rev-vdW-DF2//r²SCAN+rVV10 predicts that the reaction Cu(acac)2 → Cu(acac)* + acac* (dissociative adsorption) on clean W(110) (1.13 nm² simulation cell) (remark: not checked against measurements; other bonds change too) has an energy change on going from the separated reactants to the product of -6.47 eV.
r²SCAN+rVV10//rev-vdW-DF2 gives the reaction Co(CH2CHCH2)(CO)3(g) + 2 SiH2Cl2(g) → CoSi2(s) + 3/2 C2H2(g) + 3 CO(g) + H2(g) + 4 HCl(g) (remark: this method missed its lab check, putting depositions too far uphill) a ΔE_rxn (electronic) of 7.85 eV, a Gibbs reaction energy at 200 °C, all gases at 1 bar each of 3.17 eV, a Gibbs reaction energy at 300 °C, all gases at 1 bar each of 2.31 eV and a Gibbs reaction energy at 400 °C, all gases at 1 bar each of 1.45 eV.
LC-ωPBE-D3(BJ)/SMD//B3LYP-D4 gives the aqueous cleavage of the Sn-O bond of Sn(OH)3-OGa(OH)2(H2O) (a cluster model of an oxide of In, Ga, Zn or Sn, such as IGZO or ITO) by HF with H3O⁺ (3 additional explicit water molecules, 1 M preassociated etchant, incoming ligand binds to the metal first) (remark: this method missed its lab check; includes the metal's uptake of water; the metal may hold too few waters; forms with a further bridge, which can be much lower, were left out) a Gibbs free energy of the reactant complex relative to the separated reactants at 25 °C of -100.7 kJ mol⁻¹, a G_rel of the 1st TS (forming Sn–F bond, 25 °C, zero at separated reactants) of -72.0 kJ mol⁻¹ and a relative free energy of the bond-intact second intermediate bearing a new non-aqua ligand on the metal (25 °C, sum of isolated reactants set to zero) of -76.0 kJ mol⁻¹.
r2SCAN gives Ag_Si at the 90° Shockley partial in silicon (Fd3̄m, #227) (Burgers vector 1/6⟨112⟩, line along ⟨110⟩, glide plane (111), core structure: glide set, with the double-period reconstruction, one defect per 15.4 Å of line) a shortest bond length of Ag at the dislocation core in the -1 charge state of 2.39 Å, a Löwdin atomic charge of Ag at the dislocation core (defect charge state -1) of 0.74 e, a lowest-energy site to core center distance (q = -1) of 0.9 Å and a Voronoi excess volume, before segregation, of its most favourable core site at charge -1 of 2.3 %.